Crystal	Space group	Case	Functional	Surface formation energy [J/m²]
TiReSi	P$\bar{6}$2m	(10$\bar{1}$0) surface, d$_{slab}$ = 7.9 Å	GGA-PBE	2.7